We ran PBEsol on HSE06 geometries on nitrogen on the oxygen site complexed with aluminum on the zirconium site (N<sub>O</sub>–Al<sub>Zr</sub>) in monoclinic ZrO<sub>2</sub> in P2<sub>1</sub>/c (charge +1, spin 1/2, on the O site with 3 Zr at a mean 2.09 Å, about C1 symmetry, nucleus: Zr with 7 O at 2.01 to 2.37 Å, 2.97 Å from the atom with the most spin) (remark: this charge is never the stable one) and found that its ⁹¹Zr quadrupole coupling constant C<sub>Q</sub> is -38.9 MHz and its atomic spin population (Voronoi partitioning) is 0.008 electrons.